DFT results

Compound & Symmetry & Theory & Bulk modulus [GPa] \\
\hline
Li2B2O & R-3m & GGA-PBE & 98 \\